Calculations on MoRuIrO6 (P3m1) (+0.5% biaxial strain in the (0001) plane) with DFT-PBEsol yield a density of states within about 0.2 eV of the Fermi level of 0.280 states/eV per atom, a spin polarisation near the Fermi level of -3.59 %, a largest spin moment on one atom of 1.242 μB, an energy relative to the unstrained cell of 0.769 meV/atom and a mean in-plane stress, positive in tension of 2.633 GPa.